{"compound": "amorphous Al2O3 with 7.2 OH per nm²", "system": "reaction SiH2Cl2 → SiH2Cl* + Cl*, 1.11 nm² cell", "method": "HSE06-D3(BJ)//r2SCAN+rVV10", "remark": "r2SCAN+rVV10 missed its lab check on barriers; one patch of a glass that a learned potential made; other bonds change too; the slab has a lower form", "TS energy relative to separated reactants [eV]": -0.70}